DFT results

defect complex of W_Ga and F near the interface of amorphous HfO₂ on amorphous InGaZnO₄, 6.1 Å into the amorphous InGaZnO4 from interface 1 / HISS (remark: one site in one model; includes a wider rearrangement of the stack; an unsure charge correction; not checked against measurements) / energy required to remove the F atom to a free atom, with the Fermi level at the VBM of amorphous InGaZnO₄ 0.32 eV / E_b(F) at E_F = midgap of a-InGaZnO₄ (vs. free F atom, E_b > 0 means bound) 2.10 eV / binding energy with respect to atomic F (positive = exothermic binding) at E_F = E_C of amorphous InGaZnO₄ 3.87 eV
otherwise H-saturated diamond(001)-2×1 slab, reaction BH3(g) → BH2* + H* (dissociative adsorption) at the two atoms of one dimer (bare C and bare C), 1.01 nm² cell / RPBE//r2SCAN+rVV10 (remark: not checked against measurements) / E_ads of the unreacted molecule (negative = bound) 0.03 eV / energy change on going from the separated reactants to the product -2.99 eV
one Se atom on freestanding O-doped porous graphene (one C₆ ring removed, O substituting for the 6 rim atoms) / transition-state theory on r2SCAN+rVV10 (remark: not checked against measurements; the atom probably desorbs more easily than it passes; assumes that the spin changes freely; rough, by a factor of ten or more; no tunnelling) / log10 of the rate constant in s⁻¹ for crossing the barrier through the sheet from the landing site at 25 °C -9.7 / log10 A in s⁻¹, penetration from the landing site, 25 °C 12.9 / log10 of the rate constant in s⁻¹ for crossing the barrier through the sheet from the landing site at 400 °C 2.9 / log10 A in s⁻¹, penetration from the landing site, 400 °C 12.9
β-Si₃N₄(101̄0) with a mixed termination of 4.5 NH₂ nm⁻² and 4.5 NH nm⁻², etch step (*N)3Si(NH2) + HF(g) → (*N)2SiF(NH2) + *NH (HF breaking the Si-N back bond), 1.32 nm² cell / transition-state theory on RPBE//r2SCAN+rVV10 (remark: r2SCAN+rVV10 missed its lab check on barriers; a higher saddle may lie on the way) / common logarithm of the rate in s⁻¹ per empty site for crossing the barrier from the gas at 1 Torr and 250 °C -9.1 / common logarithm of the rate in s⁻¹ per empty site for crossing the barrier from the gas at 1 Torr and 600 °C -4.4 / decadic logarithm of the barrier-crossing rate constant in s⁻¹ from the adsorbed state at 25 °C -15.7 / decadic logarithm of the barrier-crossing rate constant in s⁻¹ from the adsorbed state at 250 °C -3.5 / decadic logarithm of the barrier-crossing rate constant in s⁻¹ from the adsorbed state at 600 °C 3.0
LaCl₃(101̄0), ligand transfer Cl* + Al(CH3)3 → CH3* + AlCl(CH3)2, which hands CH3 to a top La atom (originally bonded to 8 Cl), 1.96 nm² cell / r2SCAN+rVV10 / Bader charge of the reacting La atom at the transition state 2.06 e / Bader charge of the reacting Cl atom at the transition state -0.82 e / Bader charge of the reacting Al atom at the transition state 2.39 e / Bader charge of the reacting C atom at the transition state -0.52 e
gas-phase reaction between CoH(PF₃)₄ and atomic Cl yielding Co(PF₃)₄ and HCl by abstraction / r2SCAN-D4//ωB97X-D3(BJ) (remark: the same calculation in ωB97M-V missed its lab check on transition metals' reaction enthalpies) / Δ_rH(298 K) -130.3 kJ/mol
MgZn7Se8 (space group F-43m), interstitial C, an ordered alloy / r2SCAN with HSE06 band edges (remark: a lower state may be missing) / ZPL (e⁻ capture at q = +1) 1.48 eV / Franck–Condon shift for electron capture at charge +1 0.41 eV / average phonon energy ⟨ħω⟩ for electron trapping at a defect of charge +1 44 meV / S (Huang–Rhys, lower bound) for e⁻ capture at q = +1 9.3 / classical barrier for nonradiative electron capture in the +1 charge state 0.71 eV / spectral width of the emission at T = 300 K (e⁻ capture, initial q = +1) 0.38 eV
RhCl(PF₃)₂ adsorbed on Rh(111) with an O precoverage of 5.1 nm⁻², 1.57 nm² cell / rev-vdW-DF2 (remark: this method missed its lab check on clean surfaces; it may split as it lands) / change in adsorption energy relative to the clean surface (positive = weaker binding) 0.67 eV